PBEsol predicts that the Y₂Sb(100) surface (I4/mmm, tetragonal) (4.4 Å film) has a density of states within about 0.2 eV of the Fermi level of 1.724 states/eV per atom.
r2SCAN predicts that a neutral copper vacancy (V(Cu)) in Ti₃Cu₂O (P4₁32, cubic) (24-atom cell) has a mean outward shift of the defect site's first shell of neighbours of 0.031 Å and a largest shift of a host atom of 0.139 Å.
PBEsol gives As substituting for Si in Al2SiSe (I-42d) (1 in 8) a substitution energy of -0.44 eV.
r2SCAN gives a neutral silicon vacancy (V(Si)) in calcium silicofluoride (CaSiF₆) (Fm3̄m, cubic) (32-atom cell) a net spin moment of the cell of 4 μB and a largest spin moment on one atom of 0.667 μB.
PBEsol predicts that a phosphorus-on-oxygen substitution (P(O)) in Ba₂ZrSnO₆ (Fm3̄m, cubic) (1 in 24) has a net spin moment of the cell of 1 μB and a largest spin moment on one atom of 0.375 μB.
PBEsol predicts that a neutral strontium vacancy (V(Sr)) in Sr₃Ta₄O₁₂ (Im3̄, cubic) (38-atom cell) has a density of states within about 0.4 eV of the Fermi level of 0.142 states/eV per atom.
r2SCAN predicts that CaGa₄O₇ (C2/c, monoclinic) has a formation energy of -2.31 eV/atom.
DD-RSH-CAM predicts that indium gallium zinc oxide (InGaZnO₄) (R3m, rhombohedral) has a calculated widest gap near the Fermi level of 4.241 eV and a calculated gap between filled and empty levels of 4.241 eV. In the lab, InGaZnO4 (phase not stated) shows a band gap of 3.4 eV.
HSE06+D3 predicts that a nanosheet of GaAlSe₃ (Cmc2₁, orthorhombic) (2 layers) has a calculated band gap of 2.88 eV.
PET-OMat-S (machine-learned potential) gives Al substituting for In in Sc3Pd2In3 (P-62m) (1 in 9) a substitution energy of 0.07 eV.
r2SCAN gives the (11-20) surface of PtAuAg2 (R-3m) (4.2 Å film) a work function of 4.67 eV.
r2SCAN+D3(BJ) predicts that Pd4AgSn (C2/m) has a volume of 15.7 Å³/atom.
PBEsol gives P substituting for N in Ca2PtAuN (P4/mmm) (1 in 8) a density of states within about 0.4 eV of the Fermi level of 0.433 states/eV per atom.
TM predicts that a silver-on-magnesium substitution (Ag(Mg)) (site 1 of 2) in MgCdTe₂ (R3m, rhombohedral) (1 in 8) (remark: doubtful) has a net spin moment of the cell of 0.481 μB and a largest spin moment on one atom of 0.059 μB.
vdW-DF3-opt2 gives the Ti₂NbSn(001) surface (Cmcm, orthorhombic) (9.4 Å film) a work function of 4.54 eV.
r2SCAN predicts that SrGe₂O₅ (P1̄, triclinic) has a volume of 12.0 Å³/atom.
HSE06 gives the LiAuH₂(101̄0) surface (R3̄m, rhombohedral) (9.1 Å film) a calculated band gap of 0.82 eV.
GW (G0W0 from r2SCAN) predicts that GaAl₄BN₆ (P3, trigonal) has a calculated widest gap near the Fermi level of 5.650 eV and a calculated gap between filled and empty levels of 5.650 eV.
HSE06 gives CuAg (Pmma, orthorhombic) a calculated band gap of 0.00 eV.
r2SCAN+D3(BJ) gives an arsenic-on-nitrogen substitution (As(N)) in SbN₂F₅ (Immm, orthorhombic) (1 in 8) a substitution energy of 2.88 eV.
r2SCAN predicts that a bromine-on-oxygen substitution (Br(O)) in Ti₃SiO (Cmcm, orthorhombic) (1 in 6) has a density of states within about 0.4 eV of the Fermi level of 0.501 states/eV per atom.
r2SCAN predicts that an oxygen-on-nitrogen substitution (O(N)) (site 1 of 3) in VW₅N₆ (P6̄m2, hexagonal) (1 in 24) has a density of states within about 0.4 eV of the Fermi level of 0.452 states/eV per atom.
HSE06 predicts that the Ru₂Co₃Ni(112̄0) surface (P3m1, trigonal) (5.2 Å film) has a largest spin moment on one atom of 2.138 μB.
MS0 gives LaLuNi₂Sn (Cmmm, orthorhombic) a density of states within about 0.4 eV of the Fermi level of 0.627 states/eV per atom.